Calculations on a Ga–F defect pair (Ga$_{Zr}$–F$_{i}$) in monoclinic ZrO$_2$ in P2$_1$/c, No. 14 (charge -1, spin 1/2, about C1 symmetry, nucleus: Zr with 8 O at 2.05 to 2.36 Å, 2.22 Å from the atom with the most spin) with DD-PBE0 on HSE06 geometries (remark: this charge is never the stable one) yield a quadrupole interaction constant eQV_zz/h for zirconium-91 of 23.7 MHz and a Voronoi atomic spin population ρ of -0.015 electrons.